Simulation summary

compound  symmetry  case  theory  theoretical band gap [eV]
AlS  -  2D form  HSE06@PBE  2.7
monoclinic AlBAs2  No. 8  -  DFT-PBE  0.0
monoclinic YSc2In3N6  No. 12  -  hybrid DFT (HSE06)  1.3
NaFeF3  Cmcm  spins ferromagnetic  PBE+U  2.9
cubic PbBrI  No. 216  external pressure of 4 GPa  GW (G₀W₀@LDA)  3.0
Zr4S5Se3  -  sheet, +0.8% biaxial strain in its plane  DFT (r2SCAN)  1.1
tetragonal YGaAl2N4  No. 111  -  DFT (r2SCAN)  2.4
tetragonal Pb6SnSe7  No. 139  -  DFT-PBE  0.2
orthorhombic Pb2SnTiO6  No. 25  -  LAK  2.6
orthorhombic La4N2Se3  No. 58  lattice fixed to that of La4N2S3  hybrid DFT (HSE06)  1.8
tetragonal Sr2ZrVO6  No. 123  +1.5% equibiaxial strain in (001)  hybrid DFT (HSE06)  0.0
CuPt  P4/mmm  at 4.5 GPa  DFT (LDA)  0.0